DFT results

When interstitial H near the SiO₂/Si(001) interface (0.6 Å into a-SiO₂ from interface 1, 2 Si neighbours at q = +1, 1 Si neighbours at q = -1, EF = E_VBM(Si), vs. H₂ molecules) is calculated with r2SCAN (remark: one site in one model; its rebonding leaves an atom further out short of a bond; not checked against measurements), the defect formation energy E_f for q = 0 is 1.20 eV.
We ran r2SCAN+rVV10 on the band of the rock of CH3 bonded to N (mixed with the antisymmetric N-C stretch of CH3 bonded to N; the 4th highest in wavenumber of 4 such; one mode per cell) at the reacting site after the step O-SiMe3* + SiH(NMe2)3 → O-SiH(NMe2)2* + SiMe3(NMe2) (earlier: SiMe3(NMe2) binds at O-H and loses NMe2 as HNMe2) on low-cristobalite SiO₂(101) (single-silanol coverage: 4.9 nm⁻²) (computational cell 1.6 nm² in area) (remark: not checked against measurements; the product may have lower forms) and found that its surface-normal component of the infrared intensity per cell is 4.4 km/mol.
We ran B3LYP-D4/C-PCM on the second transition state in the aqueous oxidation of the Si-H bond of Si(OSiH3)2(SiH3)-H (a cluster model of silicon's native oxide) by ClO⁻ (3 further explicit waters, etchant at 1 mol/L, multistep oxidation; at this point: H-O forms, Si-H breaks and O-Cl breaks) and found that its interatomic distance r(Si-H) for the bond to the departing group is 1.579 Å and its imaginary frequency magnitude is 330 cm^-1.
We ran rev-vdW-DF2//r2SCAN+rVV10 on the removal of one surface atom as GeO(g) on Cl-passivated Ge(100)-(2×1), one Cl per dimer atom, with 6.3 O per nm² adsorbed (periodic surface cell, 1.28 nm² in area) (remark: not checked against measurements; a rebuilt layer, which a real surface needn't reach; an upper bound) and found that its energy required for removal at the least strongly held site found, any ligands being taken from the surface is 2.13 eV.